We ran r2SCAN+U on CaNi2O4 [Pnma, #62] and found that its bulk modulus B0 is 175 GPa.